rock-salt SnSe (space group Fm-3m), Nb substituting for Sn, 1 in 16 | MACE-MPA-0 (machine-learned potential) | substitution energy 0.54 eV
L12 CrNi$_{3}$, Mo$_{Cr}$, 1 in 8 | r2SCAN | substitution energy -0.11 eV
BaCu$_{4}$As$_{2}$ (barium copper arsenide) (space group R$\bar{3}$m), Sn$_{As}$, 1 in 8 | rev-vdW-DF2 (remark: doubtful: it includes the strain energy of another functional's geometry) | substitution energy 0.89 eV
AuCu$_{2}$SbS$_{4}$ (space group I$\bar{4}$2m), Cd$_{Au}$, 1 in 4 | MS-PBEl (remark: doubtful: it includes the strain energy of another functional's geometry) | substitution energy -1.26 eV